GaP, vanadium substituting for Ga by r2SCAN with HSE06 band edges (remark: such peaks were too low in GaN; this method missed its lab check on levels) → vertical emission energy for radiative hole capture by the -1 state 1.54 eV
SiSiSi adsorbate on Rh(111) by rev-vdW-DF2 (remark: an adsorbate's atoms are at most weakly bonded to each other) → net atoms-in-molecules (AIM) charge of the adsorbate 2.10 e, work function change upon adsorption at one adsorbate per 1.01 nm² -0.22 eV, maximum harmonic vibrational wavenumber of the adsorbate 320 cm-1
Zn at the Σ11 (113)[1-10] symmetric tilt grain boundary in fcc Ir, one solute atom per 0.86 nm² by r2SCAN (remark: not checked against measurements) → ΔE$_{seg}$,FS from substitutional bulk Ir, solute in as-cleaved position, negative if bound -0.95 eV
gas-phase reaction Ni(acnac)2 → Ni(acnac) + acnac, acnac: 4-methylamino-3-penten-2-onato by PBE0-D3(BJ) (remark: not checked against measurements; a ground state's spin is unsure) → bond dissociation enthalpy at 298 K 358.7 kJ/mol, reaction entropy at 298 K and 1 bar 209 J/(mol K)
reaction Al(CH3CH(CH2)CH3)I2* → Al(CH3CH(CH2)CH3)I* + I* on Al-terminated θ-CuAl2(001) by harmonic transition-state theory on rev-vdW-DF2 (remark: this method missed its lab check on barriers) → log10(k$_f$/s⁻¹) at 200 °C 11.0, log10(k$_f$/s⁻¹) at 300 °C 11.4, log10(k$_f$/s⁻¹) at 400 °C 11.6, log10 of the reverse reaction rate per site in s⁻¹ at unit coverages and 300 °C 12.0, log₁₀ of the surface reaction probability per collision from the gas phase at 300 °C 0.0
gas-phase reaction SeH(nPr) → SeH + nPr by ωB97M(2)//PBE0-D3(BJ) → bond dissociation enthalpy at 298 K 269.4 kJ/mol
interstitial O in a stack of orthorhombic Hf0.5Zr0.5O2 between W(001) electrodes with 6.0 more O per nm², 7.1 Å from the electrode's outer plane at interface 1, in the orthorhombic Hf0.5Zr0.5O2, 7.5×10¹³ per cm² by HSE06 (remark: one site in one model; the defect moves or rebonds away from this site) → formal charge state of the defect at the electrode's E$_F$ -2 e, defect-induced gain in Bader electrons of the electrode -1.06, O–Zr bond length, the shortest bond of the O atom 2.03 angstrom, net Bader charge of the O atom -1.37 e
amorphous In-Ga-Zn oxide (In:Ga:Zn = 2:1:2), O atom (neighbours Zn at 1.93 Å (which has 4 O), Zn at 2.02 Å (4 O), Zn at 2.05 Å (4 O), In at 2.26 Å (5 O); 3.93 Å from the defect) at an O vacancy holding one H (charge -1; as H on metal; the missing O was bonded to 3 In and 1 Ga; nearest metals Ga at 1.6 Å, In at 2.2 Å, In at 2.4 Å, In at 2.5 Å and Ga at 3.4 Å) by LAK on r2SCAN geometries (remark: such values missed their lab check; a learned potential made the glass; the structure isn't a minimum in HSE06; it may ionize in a larger cell; metals trap two of the electrons, and in HSE06 such forms are almost never as stable as charge +1; the sign means little, as η is near 1) → oxygen-17 quadrupolar coupling C_Q -2.45 MHz, EFG asymmetry parameter η 0.90
the gas-phase reaction HCl + SiH(NH2)3 → H2 + SiCl(NH2)3, second reactant: a molecular model of a hydride on nitride; surface modeled: silicon nitride by r2SCAN-D4//ωB97X-D3(BJ) (remark: not checked against measurements) → activation enthalpy at 298 K relative to the separated reactants on the singlet surface 66.7 kJ/mol
gas-phase reaction Al(dmap)Cl2 → AlHCl2 + CH3N(CH3)CH2C(CH3)O, dmap: 1-dimethylamino-2-propoxide by ωB97M-V//PBE0-D3(BJ) in PySCF (remark: not checked against measurements) → Δ$_r$H(298 K) 318.2 kJ/mol
2-atom Al cluster on Ru(0001), with a full layer of H in fcc hollows, lowest flat-lying form by r2SCAN+rVV10 → minimum Al–Al distance within the cluster 2.54 angstrom, d$_{min}$(H_surf) 1.97 angstrom, net spin magnetisation of the cluster by Hirshfeld partitioning 0.0 Bohr magnetons, adhesion energy from a single-point free-cluster reference at the supported geometry (positive if bound) 5.11 eV
La,Nb-codoped polar orthorhombic HfO$_2$ (Pca2₁) with 6.25% La and 6.25% Nb on the cation sites, stress-free, one quasi-random Hf28La2Nb2O64 cell by r2SCAN+rVV10 → volume per cation site 33.77 Å³, average polar anion displacement relative to the fluorite structure 0.282 angstrom
gas-phase ion-pair formation e⁻ + SnMe(OH)3 → Sn(OH)3⁻ + CH3⁺ + e⁻ by CCSD(T)//ωB97X-D3(BJ) (remark: not checked against measurements) → thermodynamic threshold energy at 0 K 9.75 eV
the reaction CH3CHCHC* → CH2CHCHC* + H* on Si-terminated tetragonal WSi2(112) by harmonic transition-state theory on rev-vdW-DF2 (remark: this method missed its lab check on barriers; the surface itself rearranges) → log10 of the reverse reaction rate per site in s⁻¹ at unit coverages and 300 °C 1.2
gaseous InCl(OH2), name: aquachloroindium by ωB97X-D3(BJ) → distance between the indium and chlorine atoms 2.467 angstrom, distance between the indium and oxygen atoms 2.678 angstrom, ∠Cl–In–O 73 degrees
Y$_6$Pt$_{13}$Al$_4$ [Im-3m], r2SCAN structure by r2SCAN+SOC + Boltzmann transport with a constant relaxation time (remark: the same calculation in r2SCAN missed its lab check on Hall coefficients for a constant mean free path) → 295 K ordinary Hall coeff. (low field, − for electrons, + for holes) -5.12 ×10⁻¹⁰ m³/C
α-Al$_2$O$_3$ [R-3c], vacancy on the O sublattice paired with F substituting for O, charge 0, spin 1/2, about C1 symmetry, nucleus: O with 4 Al at 1.85 to 2.01 Å, 3.06 Å from the atom with the most spin by HSE06 → p-projected spin magnetization within the atom's PAW sphere 0.023 electrons
Si-O bond breaking by HF$_2$⁻(aq) in SiO$_2$ modeled as a Si(OH)$_3$-OSi(OH)$_3$ cluster, 6 further explicit waters, etchant at 1 mol/L, an alternative to the lowest path found, associative path by r2SCAN-D4/SMD//B3LYP-D4 (remark: this method missed its lab check) → ΔG‡ at 25 °C (maximum rise in G from the reactants or any prior minimum) 46.8 kJ/mol
gas-phase reaction CH3C(O)OH + cyclo[CH2SiH2CH2SiH2] → CH3SiH2CH2SiH2OC(CH3)O, second reactant: a molecular model of a carbosilane ring of two Si; surface modeled: a low-k organosilicate by CCSD(T)//ωB97X-D3(BJ) (remark: not checked against measurements) → Δ$_r$H(298 K) -176.3 kJ/mol
wz-GaN with a cation-site Sc concentration of 41.7%, (0001) film at -3% biaxial strain, one quasi-random Ga28Sc20N48 cell by r2SCAN (remark: not checked against measurements) → piezoelectric coupling coefficient k$_t$^2 2.2 %
splitting of the silicon model compound Si(OH)$_3$-SiH$_3$ at the Si-Si bond by HF in water, 3 further explicit waters, etchant at 1 mol/L, associative path by PBE0-D3(BJ)/SMD//B3LYP-D4 (remark: this method missed its lab check) → ΔG‡ at 25 °C (maximum rise in G from the reactants or any prior minimum) 73.0 kJ/mol, decadic logarithm of the Eyring–Polanyi rate per bond in s⁻¹ at 25 °C with etchant at 1 mol dm⁻³ 0.0
gaseous AuI, name: gold monoiodide by ωB97M-V//ωB97X-D3(BJ) (remark: not checked against measurements; includes a large, rough spin-orbit shift) → ionisation energy (vertical) 8.92 eV, adiabatic IE 8.92 eV
α-quartz GeO$_2$ [P3$_1$21], B substituting for Ge, charge +1, spin 1, about C1 symmetry, nucleus: Ge with 4 O at 1.73 to 1.81 Å, 3.35 Å from the atom with the most spin by PBEsol on HSE06 geometries (remark: a lower, rearranged state exists) → e²qQ/h of ⁷³Ge -31.6 MHz, Voronoi spin population of the atom -0.003 electrons
amorphous GaZnO_x (Ga/Zn = 1/2), Zn atom (bonded to 4 O; 3.97 Å from the defect) at an O vacancy holding one H (charge -1; as H on metal; the missing O was bonded to 4 Zn; nearest metals Zn at 1.6 Å, Zn at 1.8 Å, Zn at 1.9 Å, Zn at 2.1 Å and Zn at 2.9 Å) by r2SCAN (remark: not checked against measurements; a learned potential made the glass; it may ionize in a larger cell; metals trap two of the electrons, and in HSE06 such forms are almost never as stable as charge +1; without the cell's charged background, about 0.2 eV higher per unit of positive charge; with the core hole its sign may differ) → initial-state zinc 1s core-electron binding energy minus its mean value in the film without defects -0.38 eV, initial-state Zn 1s core-level binding energy shift relative to the same atom in the defect-free structure 0.11 eV
gaseous Co(EtCp)2⁺, cation of: bis(ethylcyclopentadienyl)cobalt by ωB97M-V//ωB97X-D3(BJ) → spin degeneracy of the electronic ground state 1
*SiFCH₃ → *SiCH₃ + *F on C54-TiSi₂(111) (Si-terminated) by harmonic transition-state theory on RPBE//rev-vdW-DF2 → log10(k$_f$/s⁻¹) at 200 °C 5.1, log10(k$_f$/s⁻¹) at 300 °C 6.5, log10(k$_f$/s⁻¹) at 400 °C 7.4, log10 of the reverse reaction rate per site in s⁻¹ at unit coverages and 300 °C 8.2
ZrSiO$_4$ [I4$_1$/amd], vacancy on the O sublattice, charge 0, atom: O with 1 Si at 1.65 Å and 2 Zr at 2.14 to 2.24 Å, 2.4 Å from the defect by HSE06 ΔSCF on r2SCAN geometries (remark: such values missed their lab check) → O 1s XPS chemical shift relative to the defect-free host 0.21 eV
Zr$_2$Si [I4/mcm], migration of a lattice Si atom into a neighboring V_Si site, 2.65 Å jump with fractional vector 0, 0, -0.5 by r2SCAN + a wind-force scattering model (remark: this method missed its lab check; the scattering model may not suit this case; its sign is often wrong in transition metals) → electron-wind coefficient K = Z*$_{wind}$ ρ for current along the jump (negative for a push along the electron flow) 374 μΩ·cm
clean W(110), reaction Hf(NMe2)4 → C8H23HfN4* + H* (by C-H scission; Hf(NMe2)4 = tetrakis(dimethylamido)hafnium) at a full inhibitor layer of acetic acid (bound by AcOH → C2H3O2* + ½ H2; 7.4 per nm²), less one molecule per cell,, 1.48 nm² cell by rev-vdW-DF2//r2SCAN+rVV10 (remark: not checked against measurements; a product has no bond to the surface, and might desorb) → reaction energy from the separated reactants to the adsorbed products 1.29 eV
formation of [Cu(C$_2$O$_4$)(OH)(H$_2$O)$_2$]⁻ from aqueous [Cu(C$_2$O$_4$)(H$_2$O)$_4$] with release of H$_2$O and H⁺, ligand, in any protonation state: oxalate by PBE0-D3(BJ)/SMD//B3LYP-D4 with 12 explicit outer waters (remark: the same calculation in ωB97M-V/SMD missed its lab check; the method's mean absolute error on like measurements is 2.2 log units) → ionisation constant pKa at 25 °C 7.0
WF$_6$ on hydroxyl-covered wurtzite ZnO(0001), bridging OH density 5.6 nm⁻², coverage 0.92 per nm², intact by rev-vdW-DF2//r2SCAN+rVV10 (remark: not checked against measurements; the slab has an unscreened polarization field; a bond of the surface opens) → electronic adsorption energy ΔE$_{ads}$, exothermic negative -2.66 eV
gas-phase reaction GaMe2(NHMe) → GaMe2 + NHMe by a collision-limit estimate on CCSD(T)//PBE0-D3(BJ) (remark: not checked against measurements) → upper limit of log10 k∞ (k∞ in s⁻¹) at 200 °C -21.7, upper limit of log10 k∞ (k∞ in s⁻¹) at 300 °C -14.6, upper limit of log10 k∞ (k∞ in s⁻¹) at 400 °C -9.6